r2SCAN predicts that the (801̄) face of Mo₃W₄V₄ (C2/m) (terminated by Mo3W4V4 over Mo3W4V4) has an azimuthally averaged tensile surface stress of 3.9 N/m.
r2SCAN predicts that the (101̄1) face of corundum-type V₂O₃ (terminated by O over V, O and V) has an azimuthally averaged tensile surface stress of -0.9 N/m.
r2SCAN predicts that the (001) face of KCaN₃H₆ (P2₁/c) (terminated by H over NH (out of NH₃), 2 H (out of NH₃), N and K) has an azimuthally averaged tensile surface stress of 0.3 N/m.
r2SCAN predicts that the (100) face of half-Heusler SnRhTa (terminated by a half layer of Rh over TaSn) has an azimuthally averaged tensile surface stress of 2.3 N/m.
r2SCAN gives the (100) face of CuNi₂Ti (Pmmn) (terminated by CuNi2Ti over CuNi2Ti) an azimuthally averaged tensile surface stress of 2.0 N/m.
r2SCAN predicts that the (010) face of Zr₇P₄ (C2/m) (terminated by Zr₇P₄ over Zr₇P₄) has an azimuthally averaged tensile surface stress of 2.6 N/m.
r2SCAN gives the (010) face of Sn₇La₃ (Cmmm) (terminated by Sn over La) an azimuthally averaged tensile surface stress of -2.0 N/m.
r2SCAN predicts that the (001) face of Ti₂SrO₅ (Cmcm) (terminated by a half layer of SrO over O) has an azimuthally averaged tensile surface stress of -0.4 N/m.
r2SCAN predicts that the (011̄2) face of 1:2 ordered perovskite Ta₂MgBa₃O₉ (terminated by a half layer of O over BaTaO) has an azimuthally averaged tensile surface stress of 0.8 N/m.
r2SCAN gives the (001) face of CrB-type SrSi (terminated by SrSi over SrSi) an azimuthally averaged tensile surface stress of 1.3 N/m.
r2SCAN predicts that the (101̄0) face of GaCuU (P6₃/mmc) (terminated by CuGa over 2 U) has an azimuthally averaged tensile surface stress of 1.6 N/m.
r2SCAN gives the (201̄) face of Ti₄PtS₈ (C2/m) (terminated by a half layer of Pt over 3 S) an azimuthally averaged tensile surface stress of -1.6 N/m.
r2SCAN gives the (012̄) face of Mn₃O₅ (P1̄) (terminated by O over O and O) an azimuthally averaged tensile surface stress of -0.2 N/m.
r2SCAN gives the (110) face of PdNiSi₂ (Pmc2₁) (terminated by Si over Si and NiPd) an azimuthally averaged tensile surface stress of -0.7 N/m.
r2SCAN gives the (100) face of TiLaF₇ (P2₁/c) (terminated by F over TiF₄) an azimuthally averaged tensile surface stress of 0.8 N/m.
r2SCAN predicts that the (100) face of YLa₂Si₂ (P4/mbm) (terminated by La over Si) has an azimuthally averaged tensile surface stress of 0.8 N/m.
r²SCAN+rVV10 predicts that the (010) face of PdS₂O₈ (C2/m) (terminated by 2 O over PdS₂O₄) has an azimuthally averaged tensile surface stress of 0.1 N/m.
r2SCAN predicts that the (111) face of L12 Al₃Lu (terminated by Al3Lu over Al3Lu) has an azimuthally averaged tensile surface stress of 0.8 N/m.
r2SCAN predicts that the (10-10) surface of LaAl12O19 (P63mc) (ending in La (out of LaAl6O2) over O, half a plane of O, Al6O2 (out of LaAl6O2) and 2 O) has an azimuthally averaged tensile surface stress of 1.7 N/m.
r2SCAN predicts that the (011̄2) face of Chevrel-phase Mo₃S₄ (terminated by S over S and Mo) has an azimuthally averaged tensile surface stress of -0.1 N/m.
r2SCAN predicts that the (101̄2) face of InMg₂Sc₃ (P3̄m1) (terminated by InMg2Sc3 over InMg2Sc3) has an azimuthally averaged tensile surface stress of 0.6 N/m.
r²SCAN+rVV10 predicts that the (111) face of ScYSrTe₄ (P2/m) (terminated by Te over SrYScTe₂) has an azimuthally averaged tensile surface stress of 0.6 N/m.
r²SCAN+rVV10 gives the (0001) face of SnPbTe₂ (R3̄m) (terminated by a half layer of Sn over Te) an azimuthally averaged tensile surface stress of 0.3 N/m.
r2SCAN predicts that the (111) face of B2 PdCa (terminated by a half layer of Pd over Ca) has an azimuthally averaged tensile surface stress of 1.2 N/m.